Computed values

Ta5Pt [C2/m] was studied in AM05 (remark: doubtful: it includes the strain energy of another functional's geometry), where its enthalpy of formation equals -0.26 eV atom⁻¹.

Within r2SCAN, PbZn4SeTe4 [I4/mmm] is found to have an enthalpy of formation of -0.28 eV atom⁻¹.

Within r2SCAN, Hf3TaN3 [R3m] is found to have a calculated Eg of 0.00 eV.

Ag2TiSe3 [Imm2] (on the lattice of Ag2SnSe3) was studied in r2SCAN (remark: without LO-TO splitting), where its highest-frequency Γ mode without LO–TO splitting equals 324 cm^-1.